DFT-PBEsol predicts that the band of the bend of OH bonded to Si (3 modes per cell) at the reacting site before the step O-H* + SiMe3(NMe2) → O-SiMe3* + HNMe2 on α-quartz SiO2(0001) with 9.7 geminal silanols per nm² (1.4 nm² cell) (remark: not checked against measurements; rough, from few k-points) has an IR intensity per cell summed over both in-plane directions of 260 km/mol. LAK on r2SCAN geometries predicts that P-4m2 GaAlAs2 with 3.4×10²⁰ Si atoms/cm³ occupying 3.12% of the Ga positions (ordered alloy, periodic array of neutral dopants, at the undoped r2SCAN lattice, no spin-orbit coupling) (remark: not checked against measurements; the sampled k-points may miss some valleys) has an electron Fermi energy (EF − Ec) with the donors replaced by host atoms and their electrons compensated by jellium of 0.313 eV. collision-limit rate theory on r2SCAN-D4//ωB97X-D3(BJ) predicts that the gas-phase protolysis YCl3 + HN(CH3)2 → Y(N(CH3)2)Cl2 + HCl (remark: the same calculation in ωB97M-V missed its lab check on rates; no saddle was found, and the real rate may be far lower; the pair may be trapped as a complex) has a log10 of an upper limit on the rate constant (cm³ molecule⁻¹ s⁻¹) at 100 °C in the high-pressure limit of -25.0, a log10 of an upper limit on the rate constant (cm³ molecule⁻¹ s⁻¹) at 200 °C in the high-pressure limit of -21.9, a log10 of an upper limit on the rate constant (cm³ molecule⁻¹ s⁻¹) at 300 °C in the high-pressure limit of -19.8 and a log10 of an upper limit on the rate constant (cm³ molecule⁻¹ s⁻¹) at 400 °C in the high-pressure limit of -18.3. DFT-HSE06 gives La on Zr's site in monoclinic ZrO2 (P21/c) (charge +2, spin 3/2, about C1 symmetry, nucleus: Zr with 7 O at 2.03 to 2.33 Å, 9.43 Å from the atom with the most spin) (remark: a lower, rearranged state exists) a CQ(⁹¹Zr) of 25.8 MHz, an EFG asymmetry parameter η of 0.85, a net unpaired spin inside the atomic Voronoi polyhedron of 0.005 electrons, a Ns↑ − Ns↓ in the atom's PAW sphere of 0.001 electrons, a local p-channel spin population (PAW-sphere projection) of 0.002 electrons and a d-orbital spin population in the atom's PAW sphere of 0.001 electrons. DFT-r2SCAN predicts that Ga at the coincidence interface of Mo(110) with Ti-terminated TiN(111) (substituting on the most compressed Mo site, one solute atom per 0.98 nm², matched at 14:13 surface cells, rotated by 0.8°, TiN strained by 0.2% and -2.7%) (remark: not checked against measurements; an idealized interface, with no sites tried inside the TiN) has a segregation energy relative to a substitutional site in bulk Mo (negative = favorable segregation) of 0.18 eV. harmonic transition-state theory on rev-vdW-DF2 predicts that the reaction RhCp(CO)2* + O* → RhCp(CO)* + CO2* on Rh(100) (remark: this method missed its lab check on barriers; an adsorbate's ring lies on the surface, and has nearly left its metal; only an estimate, as no saddle converged) has a base-10 logarithm of the per-site forward rate constant in s⁻¹ at 200 °C and unit coverages of -0.7, a base-10 logarithm of the per-site forward rate constant in s⁻¹ at 300 °C and unit coverages of 1.6 and a base-10 logarithm of the per-site forward rate constant in s⁻¹ at 400 °C and unit coverages of 3.2. r2SCAN on HSE06 geometries predicts that Ga-site Cr (Cr_{Ga}) in wurtzite gallium nitride (charge -1, spin 2, about C3v symmetry, nucleus: N with 4 Ga at 1.93 to 1.96 Å, 4.95 Å from the atom with the most spin, mean of 6 alike) (remark: in a test radical the isotropic part was over 25% off the all-electron value) has an isotropic part of the nitrogen-14 hyperfine tensor of 1.58 MHz and a ¹⁴N anisotropic hyperfine constant b (A∥ = a + 2b) of 0.09 MHz. harmonic transition-state theory on r2SCAN+rVV10//rev-vdW-DF2 predicts that the reaction Ru(dmbd)(CO)3* → Ru(CO)3* + dmbd* on Al-terminated RuAl(100) precovered with 22.3 Ru per nm² (1.61 nm² cell, dmbd: 2,3-dimethylbutadiene) (remark: the same calculation in rev-vdW-DF2 missed its lab check on clean surfaces' barriers; the surface itself rearranges; may include the slab's own magnetism; the layer rearranges into a higher form than its reference, and a lower one may exist; the search may have missed a lower arrangement of the layer; no saddle was found on the path; may be too fast, as any rise to the separated fragments isn't counted) has a log₁₀ of the surface reaction probability per collision from the gas phase at 300 °C of 0.0. r2SCAN+rVV10 gives the band of the rock of CH3 bonded to C (mixed with the bend of CH bonded to two C and Ir; 3 modes per cell) at the reacting site after the step Pt(MeCp)Me3 → Pt(MeCp)Me2* + Me* on bare Ir(111) (1.0 nm² cell) (remark: such values missed their lab check in r2SCAN+rVV10; other bonds also changed, which the equation doesn't show; the product may have lower forms) an intensity-weighted centroid of the harmonic frequencies of 1002 cm⁻¹ and an ω_harm (D in place of H) of 813 cm⁻¹. TASK on r2SCAN geometries predicts that SiGe (space group F-43m) doped with S to 1.5×10²¹ cm⁻³ (6.25% substitution of Si) (ordered alloy, periodic array of neutral dopants, at the undoped r2SCAN lattice, site symmetry -43m, no spin-orbit coupling) (remark: not checked against measurements; another form is close in energy, and other methods may prefer it; its carriers are neither clearly free nor bound) has a valence-band shift ΔEv relative to the undoped crystal, aligned at the host cores of -0.213 eV, a Bloch spectral weight of the VB edge of 91 % and a percentage contribution of sulfur to the valence band maximum (VBM) of 3.5 %. RPBE//rev-vdW-DF2 gives the reaction Al(C2H5)2* + CuI* → Al(C2H5)2I* + Cu* on Al/Cu-terminated θ-CuAl2(101) (remark: this method puts whole depositions too far uphill; a bond is so stretched that an adsorbate may be little more than its pieces) a reaction energy with each species adsorbed separately of -0.13 eV. DFT-r2SCAN predicts that an O atom (bonded to 4 Zn; 3.96 Å from the defect) at interstitial H (charge +1; as a hydroxyl; nearest metals Zn at 2.4 Å, In at 2.6 Å, In at 2.7 Å, In at 2.7 Å and Zn at 3.0 Å) in amorphous ternary oxide containing indium and zinc in a mole ratio of 2 to 1 (remark: not checked against measurements; a learned potential made the glass; includes a lasting rearrangement of the glass; without the cell's charged background, about 0.2 eV higher per unit of positive charge; with the core hole its sign may differ) has an O 1s XPS binding energy shift (initial-state approximation) referenced to the mean of all O sites in the defect-free film of -0.35 eV and an initial-state O 1s core-level binding energy shift relative to the same atom in the defect-free structure of -0.20 eV. rev-vdW-DF2 predicts that TaCl4 adsorbed on Al-terminated Al3Ta(110) precovered with 4.3 I per nm² (1.4 nm² cell) (remark: this method missed its lab check on clean surfaces; the layer rearranges into a higher form than its reference, and a lower one may exist; an adsorbed state may be short-lived; the program warned about an electronic state) has a ΔΔE_ads vs. clean surface (positive = weaker binding) of 1.75 eV. DFT-PBEsol predicts that HfO2 (polar orthorhombic Pca2₁) doped with Tb on 12.5% of the cation sublattice and charge-balanced by vacancies on 3.12% of O sites (stress-free, one quasi-random Hf28Tb4O62 cell, uniform polarization reversal with oxygen crossing the cation planes, through Pbcm) (remark: not checked against measurements) has a transition-state energy for polarization switching, relative to the initial polar state of 175.2 meV per formula unit, an end-point energy difference of the switching path (final minus initial) at fixed dopant arrangement of 23.1 meV per formula unit and a spontaneous polarisation along c, taken as half the switched charge of 69.5 μC/cm2. DD-r2SCAN gives Ti on Mg's site next to interstitial H in MgO (Fm-3m) (in its lowest form at each charge) (remark: the supercell may bias an open shell's anisotropy; not checked against measurements) a lowest principal value of the elastic dipole tensor for q = -1, EF = E_VBM (positive = expansive) of 13.9 eV, an elastic dipole tensor, middle principal component, q = -1, EF at VBM, positive if the defect expands the lattice of 15.1 eV and a P_max(q = -1, EF = E_VBM), largest eigenvalue of the elastic dipole tensor (positive = expansion) of 15.1 eV. r2SCAN+rVV10 gives o-Hf0.5Zr0.5O2 (Pca2₁, polar) with 3.12% of O sites vacant and uncompensated ((111) film at 0% biaxial strain, one quasi-random Hf16Zr16O62 cell, uniform polarization reversal through the tetragonal structure) (remark: not checked against measurements) a transition-state energy for polarization switching, relative to the initial polar state of 65.6 meV per formula unit, an end-point energy difference of the switching path (final minus initial) at fixed dopant arrangement of 0.8 meV per formula unit, a spontaneous polarisation along c, taken as half the switched charge of 55.9 μC/cm2 and an out-of-plane spontaneous polarization of 32.7 μC/cm2. r2SCAN+rVV10 gives the reaction Si-Si + NH3 → Si-NH2 + H-Si of one molecule with one Si-Si bond in amorphous hydrogenated silicon-rich nitride (SiN:H) with 13 atomic percent hydrogen (simulation cell Si52N56H16) (at one 2.43 Å bond picked for a low transition state, with the attacked Si bonded to 3 N and 1 Si, and the leaving Si to 1 H, 2 N and 1 Si at angles of 106°, 110° and 117° to the bond, in the product) (remark: the glass is a bond-switching model; other bonds change too) a Bader effective charge of the Si being attacked of 3.09 e, a partial charge (Bader) on the leaving Si of 2.94 e, a partial charge (Bader) on the molecule's N of -1.70 e and a QTAIM charge of the transferred H atom of -0.65 e. ωB97X-D3(BJ) predicts that the product complex of the gas-phase protolysis Ru(CH2CHCH2)2(cod) + HI → Ru(CH2CHCH2)(cod)I + CH3CHCH2 (singlet; cod: 1,5-cyclooctadiene) has an interatomic distance R(Ru-C) for the bond cleaved during the reaction of 2.39 Å, a Ru-C MBO (bond broken on reaction) of 0.86, an interatomic distance R(H-I) for the bond cleaved during the reaction of 2.91 Å, a H-I MBO (bond broken on reaction) of 0.00, a d(Ru–I) for the bond formed by the reaction of 2.73 Å and a Mayer bond order of the Ru–I bond formed in the reaction of 0.83. RPBE//rev-vdW-DF2 gives the reaction Ni(iPr-amd)2* → Ni(iPr-amd)* + iPr-amd* on Al/Ni-terminated NiAl(110) precovered with 2.4 CH3 per nm² (1.64 nm² cell, iPr-amd: N,N'-diisopropylacetamidinate) (remark: any barrier to entering the layer is left out; only an estimate, as no saddle converged) a transition-state level on the energy profile, with the gas-phase reactant as zero of 1.90 eV. PBE0-D3(BJ)/SMD//B3LYP-D4 with no outer waters and a literature proton hydration energy predicts that the aqueous reduction reaction [Ni(NH3)(H2O)5]³⁺ + e⁻ ⟶ [Ni(NH3)(H2O)5]²⁺ (remark: the same calculation in ωB97M-V/SMD missed its lab check; the method's mean absolute error on like measurements is 0.38 V) has a standard redox potential (vs. SHE) of 3.17 V. DFT-r2SCAN gives O-site C (C_{O}) in HfO2 (hafnium oxide) (Pca21, no. 29) (on the O site with 4 Hf neighbours at a mean 2.18 Å, net spin 1 μB at charge +5 and 0 μB at charge +4) (remark: it has rearranged away from the named sites; one charge is never the lowest (negative U); an unsure charge correction; a lower structure may be missing; such energies were too low in their lab check) a vertical emission energy for radiative electron capture at charge state +5 of 2.52 eV and a vertical photoionisation energy for hole release from charge state +5 of 2.42 eV. harmonic transition-state theory on optB88-vdW//rev-vdW-DF2 predicts that H2O(a) → OH(a) + H(a) on Si-terminated Mo3Si(110) predosed to a coverage of 17.7 O atoms/nm² (1.35 nm² cell) (remark: the same calculation in rev-vdW-DF2 missed its lab check on clean surfaces' barriers; the surface itself rearranges; the layer rearranges into a lower form than its reference; the layer has a lower arrangement that the search missed; the barrier may be far too high, as the path may not begin at the reactant's lowest pose; counts from the reactant's rearranged layer; the top may be too high, as its layer is in a higher form than the reactant's; may include a further rebuilding of the surface; only an estimate, as no saddle converged; may be too fast, as any rise to the separated fragments isn't counted) has a log10 of the forward rate constant in s⁻¹ at 200 °C of -15.3, a log10 of the forward rate constant in s⁻¹ at 300 °C of -10.4 and a log10 of the forward rate constant in s⁻¹ at 400 °C of -6.9. DFT-HSE06 predicts that the C-Ge pair (C_{Si}–Ge_{Si}) in beta-silicon nitride (in its lowest form at each charge) (remark: not checked against measurements) has a P_min (q = 0), lowest principal value of the elastic dipole tensor Pij (P > 0 for expansion) of -12.5 eV, an intermediate eigenvalue of the elastic dipole tensor in charge state 0 (positive for lattice expansion) of -12.2 eV and an elastic dipole tensor, max. principal value (q = 0, > 0 for expansion) of -10.4 eV. HSE06 on r2SCAN geometries predicts that an O atom (bonded to 1 In and 2 Ga at 1.98 to 2.05 Å) in amorphous ternary oxide containing indium and gallium in a mole ratio of 2 to 1 (defect-free, quenched sample 8) (remark: such values missed their lab check; a learned potential made the glass) has a C_Q(¹⁷O) of 5.43 MHz.